Computed values

HSEsol run on In2GaNSb2 (space group P3m1, No. 156), under biaxial strain of +1.5% in the (11-20) plane finished: theoretical band gap Eg = 0.00 eV
SevenNet-0 (machine-learned potential) run on TiPtNiZn (space group I-4m2, No. 119), -0.75% [100] uniaxial strain finished: cell volume per atom = 14.0 A^3/atom
LDA run on Ir3Pt (space group R-3m) finished: density of states N(E) averaged over approximately EF ± 0.2 eV = 1.058 states/eV per atom, Fermi velocity averaged over the Fermi surface = 5.376 10⁵ m/s
r2SCAN+rVV10 run on CaBiO2Cl (space group Cmcm, No. 63), in the PbBiO2Cl lattice finished: theoretical minimum direct band gap = 4.024 eV
r²SCAN run on NbVAu2 (space group P4/mmm, No. 123), under biaxial strain of -0.75% in the (110) plane finished: density of states N(E) averaged over approximately EF ± 0.2 eV = 1.042 states/eV per atom, Fermi velocity averaged over the Fermi surface = 3.458 10⁵ m/s, E_strained − E_unstrained = 0.593 meV/atom, mean biaxial stress (tension positive) = -1.451 GPa
HSE06+D3 run on InBrI2 (space group Cm) finished: theoretical minimum direct band gap = 2.802 eV
r²SCAN run on Cd2HgZnSe4 (space group R3m, No. 160) finished: cell volume per atom = 27.4 A^3/atom
LDA run on Pb2AlTaO6 (space group Fm-3m, No. 225) finished: mh* (harmonic average over directions) = 0.432 mₑ